Compound	System	Method	Remark	Quadrupolar coupling constant χ of oxygen-17 [MHz]	Local spin population from Voronoi analysis [electrons]
low quartz (SiO$_{2}$)	phosphorus-gallium pair (PSi–GaSi), charge -1, spin 1/2, about C1 symmetry, nucleus: O with 1 Si at 1.61 Å and 1 P at 1.70 Å, 1.7 Å from the atom with the most spin	r2SCAN on HSE06 geometries	this charge is never the stable one	-5.68	0.173
ferroelectric orthorhombic HfO$_{2}$	vacancy-carbon pair (VO–CO), charge -1, spin 1/2, on the O site with 3 Hf at a mean 2.10 Å and the O site with 4 Hf at a mean 2.18 Å, about C1 symmetry, nucleus: O with 3 Hf at 2.03 to 2.15 Å, 3.24 Å from the atom with the most spin	r2SCAN on HSE06 geometries	this charge is never the stable one; the electron may be partly the host's own	1.40	0.047